zinc-blende InP [F-43m], N on P's site next to a vacancy of P, charge +1; r2SCAN (remark: such values missed their lab check, which had only other elements; one k-point can split like atoms by about 0.3 eV); initial-state P 2p core-level binding energy shift relative to the pristine crystal for an atom 3.5 Å from the defect center 0.45 eV; initial-state In 3d core-level binding energy shift relative to the pristine crystal for an atom 4.1 Å from the defect center 0.63 eV; initial-state In 3d core-level binding energy shift relative to the pristine crystal for an atom 4.2 Å from the defect center 0.47 eV; initial-state P 2p core-level binding energy shift relative to the pristine crystal for an atom 5.3 Å from the defect center 0.28 eV; initial-state P 2p core-level shift (CLS) in binding energy vs. pristine bulk, mean over 4 atoms 5.4 Å from the defect centre 0.19 eV; initial-state P 2p core-level binding energy shift relative to the pristine crystal for an atom 5.5 Å from the defect center 0.15 eV